## low-density non-crystalline InGaZnO4 (mass density 5.53 g/cm³), metal with a share of the trapped electrons at an O vacancy holding one H (charge -1; with two electrons trapped on metals)
HSE06 on r2SCAN geometries results
remark: such values missed their lab check, which had only other elements; a learned potential made the glass; some sites may ionize in a larger cell; some sites aren't minima in HSE06; some sites include a lasting rearrangement of the glass; most sites are probably less stable than at charge +1
size of the quadrupole coupling C_Q of ¹¹⁵In (mean over 32 sites where that is In): 339 MHz
size of the quadrupole coupling C_Q of ¹¹⁵In (lowest of 32 sites where that is In): 151 MHz
size of the quadrupole coupling C_Q of ¹¹⁵In (highest of 32 sites where that is In): 594 MHz
scatter (1σ) of the size of the quadrupole coupling C_Q of ¹¹⁵In (over 32 sites where that is In): 117 MHz
size of the quadrupole coupling C_Q of ¹¹⁵In (mean over the 12 sites where it's bonded to 3 O): 378 MHz
size of the quadrupole coupling C_Q of ¹¹⁵In (mean over the 13 sites where it's bonded to 4 O): 303 MHz

## amorphous-phase In2O3, nearest metal to an H on metal at interstitial H (charge -1)
r2SCAN meta-GGA results
remark: such values missed their lab check, which had only other elements; a learned potential made the glass; some sites aren't minima in HSE06; some sites include a lasting rearrangement of the glass; most sites probably have a lower form
size of the quadrupole coupling C_Q of ¹¹⁵In (mean over the 3 sites where it's bonded to 6 O and 1 H): 187 MHz

## amorphous In-Ga-Zn-O (In:Ga:Zn = 5:1:6), nearest metal to an H on metal at an O vacancy holding one H (charge +1)
LAK on r2SCAN geometries results
remark: such values missed their lab check, which had only other elements; a learned potential made the glass; some sites include a lasting rearrangement of the glass
size of the quadrupole coupling C_Q of ¹¹⁵In (mean over 7 sites where that is In): 277 MHz
size of the quadrupole coupling C_Q of ¹¹⁵In (lowest of 7 sites where that is In): 138 MHz
size of the quadrupole coupling C_Q of ¹¹⁵In (highest of 7 sites where that is In): 426 MHz
scatter (1σ) of the size of the quadrupole coupling C_Q of ¹¹⁵In (over 7 sites where that is In): 101 MHz

## amorphous In-Ga-Zn-O (In:Ga:Zn = 4:2:3), metal with a share of the trapped electrons at an O vacancy holding one H (charge -1; with two electrons trapped on metals)
r2SCAN meta-GGA results
remark: such values missed their lab check, which had only other elements; a learned potential made the glass; most sites may ionize in a larger cell; some sites include a lasting rearrangement of the glass; most sites are probably less stable than at charge +1
size of the quadrupole coupling C_Q of ¹¹⁵In (mean over 27 sites where that is In): 247 MHz
size of the quadrupole coupling C_Q of ¹¹⁵In (lowest of 27 sites where that is In): 117 MHz
size of the quadrupole coupling C_Q of ¹¹⁵In (highest of 27 sites where that is In): 454 MHz
scatter (1σ) of the size of the quadrupole coupling C_Q of ¹¹⁵In (over 27 sites where that is In): 73 MHz
size of the quadrupole coupling C_Q of ¹¹⁵In (mean over the 9 sites where it's bonded to 3 O): 271 MHz

## amorphous In-Ga mixed oxide with a molar In-to-Ga ratio of 3:1, metal atom (of those within 4 Å) whose 1s level changes most at an O vacancy (charge +2)
HSE06 on r2SCAN geometries results
remark: such values missed their lab check, which had only other elements; a learned potential made the glass; some sites aren't minima in HSE06; some sites include a lasting rearrangement of the glass
size of the quadrupole coupling C_Q of ¹¹⁵In (mean over 27 sites where that is In): 268 MHz
size of the quadrupole coupling C_Q of ¹¹⁵In (lowest of 27 sites where that is In): 97 MHz
size of the quadrupole coupling C_Q of ¹¹⁵In (highest of 27 sites where that is In): 485 MHz
scatter (1σ) of the size of the quadrupole coupling C_Q of ¹¹⁵In (over 27 sites where that is In): 92 MHz
size of the quadrupole coupling C_Q of ¹¹⁵In (mean over the 6 sites where it's bonded to 4 O): 323 MHz
size of the quadrupole coupling C_Q of ¹¹⁵In (mean over the 16 sites where it's bonded to 5 O): 271 MHz

## amorphous In-Ga-Zn oxide (In:Ga:Zn = 4:1:1), metal with a share of the trapped electrons at an O vacancy (charge 0)
r2SCAN meta-GGA results
remark: such values missed their lab check, which had only other elements; a learned potential made the glass; some sites may ionize in a larger cell; some sites aren't minima in HSE06; some sites include a lasting rearrangement of the glass
size of the quadrupole coupling C_Q of ¹¹⁵In (mean over 36 sites where that is In): 237 MHz
size of the quadrupole coupling C_Q of ¹¹⁵In (lowest of 36 sites where that is In): 82 MHz
size of the quadrupole coupling C_Q of ¹¹⁵In (highest of 36 sites where that is In): 451 MHz
scatter (1σ) of the size of the quadrupole coupling C_Q of ¹¹⁵In (over 36 sites where that is In): 82 MHz
size of the quadrupole coupling C_Q of ¹¹⁵In (mean over the 5 sites where it's bonded to 3 O): 317 MHz
size of the quadrupole coupling C_Q of ¹¹⁵In (mean over the 24 sites where it's bonded to 4 O): 236 MHz

## amorphous In-Ga-Zn-O (In:Ga:Zn = 1:3:6), metal with a share of the trapped electrons at interstitial H (charge -1; with two electrons trapped on metals)
LAK on r2SCAN geometries results
remark: such values missed their lab check, which had only other elements; a learned potential made the glass; some sites may ionize in a larger cell; most sites include a lasting rearrangement of the glass; most sites are probably less stable than at charge +1
size of the quadrupole coupling C_Q of ¹¹⁵In (mean over 17 sites where that is In): 304 MHz
size of the quadrupole coupling C_Q of ¹¹⁵In (lowest of 17 sites where that is In): 78 MHz
size of the quadrupole coupling C_Q of ¹¹⁵In (highest of 17 sites where that is In): 441 MHz
scatter (1σ) of the size of the quadrupole coupling C_Q of ¹¹⁵In (over 17 sites where that is In): 97 MHz
size of the quadrupole coupling C_Q of ¹¹⁵In (mean over the 6 sites where it's bonded to 3 O): 357 MHz
size of the quadrupole coupling C_Q of ¹¹⁵In (mean over the 10 sites where it's bonded to 4 O): 295 MHz

## amorphous In-Ga-Zn oxide (In:Ga:Zn = 2:1:3), nearest metal to an H on metal at an O vacancy holding two H (charge +2)
r2SCAN meta-GGA results
remark: such values missed their lab check, which had only other elements; a learned potential made the glass; some sites include a lasting rearrangement of the glass
size of the quadrupole coupling C_Q of ¹¹⁵In (mean over 4 sites where that is In): 299 MHz
size of the quadrupole coupling C_Q of ¹¹⁵In (lowest of 4 sites where that is In): 200 MHz
size of the quadrupole coupling C_Q of ¹¹⁵In (highest of 4 sites where that is In): 447 MHz
scatter (1σ) of the size of the quadrupole coupling C_Q of ¹¹⁵In (over 4 sites where that is In): 105 MHz

## amorphous In-Ga oxide (In:Ga = 1:1), nearest metal to an H on metal at an O vacancy holding one H (charge -1; with two electrons trapped on metals)
HSE06 on r2SCAN geometries results
remark: such values missed their lab check, which had only other elements; a learned potential made the glass; most sites may ionize in a larger cell; some sites aren't minima in HSE06; most sites are probably less stable than at charge +1
size of the quadrupole coupling C_Q of ¹¹⁵In (mean over 12 sites where that is In): 286 MHz
size of the quadrupole coupling C_Q of ¹¹⁵In (lowest of 12 sites where that is In): 114 MHz
size of the quadrupole coupling C_Q of ¹¹⁵In (highest of 12 sites where that is In): 463 MHz
scatter (1σ) of the size of the quadrupole coupling C_Q of ¹¹⁵In (over 12 sites where that is In): 107 MHz
size of the quadrupole coupling C_Q of ¹¹⁵In (mean over the 9 sites where it's bonded to 4 O and 1 H): 312 MHz
size of the quadrupole coupling C_Q of ¹¹⁵In (mean over the 3 sites where it's bonded to 5 O and 1 H): 208 MHz

## amorphous In-Ga-Zn-O (In:Ga:Zn = 3:2:1), metal with a share of the trapped electrons at an O vacancy (charge 0)
LAK on r2SCAN geometries results
remark: such values missed their lab check, which had only other elements; a learned potential made the glass; some sites may ionize in a larger cell; some sites aren't minima in HSE06; some sites include a lasting rearrangement of the glass
size of the quadrupole coupling C_Q of ¹¹⁵In (mean over 28 sites where that is In): 224 MHz
size of the quadrupole coupling C_Q of ¹¹⁵In (lowest of 28 sites where that is In): 95 MHz
size of the quadrupole coupling C_Q of ¹¹⁵In (highest of 28 sites where that is In): 388 MHz
scatter (1σ) of the size of the quadrupole coupling C_Q of ¹¹⁵In (over 28 sites where that is In): 80 MHz
size of the quadrupole coupling C_Q of ¹¹⁵In (mean over the 5 sites where it's bonded to 3 O): 313 MHz
size of the quadrupole coupling C_Q of ¹¹⁵In (mean over the 14 sites where it's bonded to 4 O): 211 MHz

## amorphous In-Ga mixed oxide with a molar In-to-Ga ratio of 2:1, metal with a share of the trapped electrons at an O vacancy holding one H (charge -1; with two electrons trapped on metals)
r2SCAN meta-GGA results
remark: such values missed their lab check, which had only other elements; a learned potential made the glass; most sites may ionize in a larger cell; some sites aren't minima in HSE06; some sites include a lasting rearrangement of the glass; most sites are probably less stable than at charge +1
size of the quadrupole coupling C_Q of ¹¹⁵In (mean over 26 sites where that is In): 267 MHz
size of the quadrupole coupling C_Q of ¹¹⁵In (lowest of 26 sites where that is In): 94 MHz
size of the quadrupole coupling C_Q of ¹¹⁵In (highest of 26 sites where that is In): 435 MHz
scatter (1σ) of the size of the quadrupole coupling C_Q of ¹¹⁵In (over 26 sites where that is In): 103 MHz
size of the quadrupole coupling C_Q of ¹¹⁵In (mean over the 3 sites where it's bonded to 3 O): 324 MHz
size of the quadrupole coupling C_Q of ¹¹⁵In (mean over the 3 sites where it's bonded to 3 O and 1 H): 374 MHz

## amorphous In-Ga-Zn-O (In:Ga:Zn = 2:3:1), metal with a share of the trapped electrons at interstitial H (charge -1; with two electrons trapped on metals)
r2SCAN meta-GGA results
remark: such values missed their lab check, which had only other elements; a learned potential made the glass; some sites may ionize in a larger cell; some sites aren't minima in HSE06; some sites include a lasting rearrangement of the glass; most sites are probably less stable than at charge +1
size of the quadrupole coupling C_Q of ¹¹⁵In (mean over 33 sites where that is In): 274 MHz
size of the quadrupole coupling C_Q of ¹¹⁵In (lowest of 33 sites where that is In): 123 MHz
size of the quadrupole coupling C_Q of ¹¹⁵In (highest of 33 sites where that is In): 503 MHz
scatter (1σ) of the size of the quadrupole coupling C_Q of ¹¹⁵In (over 33 sites where that is In): 85 MHz
size of the quadrupole coupling C_Q of ¹¹⁵In (mean over the 7 sites where it's bonded to 3 O): 284 MHz
size of the quadrupole coupling C_Q of ¹¹⁵In (mean over the 22 sites where it's bonded to 4 O): 276 MHz